{"formula": "HfO₂(1̄11) (monoclinic, hydroxylated, 2.3 terminal OH nm⁻² + 2.3 bridging OH nm⁻²)", "case": "C atom (bonded to 2 H, and to O and Hf of the surface) of intact adsorbed CH2, surface coverage 0.76 nm⁻²", "xc": "r2SCAN ΔSCF on r2SCAN+rVV10 geometries", "remark": "its lab check passed, but had no case like this; at best metastable, as a reacted form is lower; a bond of the surface opens", "core-level C 1s binding energy (from the vacuum level of the adsorbate-free surface, calibrated to one measured line) [eV]": 289.27}
{"formula": "fluorine-passivated Si(100)-2×1 surface with a single F on every dimer atom", "case": "C atom (bonded to 3 H and Al; C-Al 1.95 Å) of intact adsorbed AlMe3, surface coverage 0.85 nm⁻²", "xc": "r2SCAN ΔSCF on r2SCAN+rVV10 geometries", "remark": "its lab check passed, but had no case like this; at best metastable, as a reacted form is lower", "core-level C 1s binding energy (from the vacuum level of the adsorbate-free surface, calibrated to one measured line) [eV]": 288.44}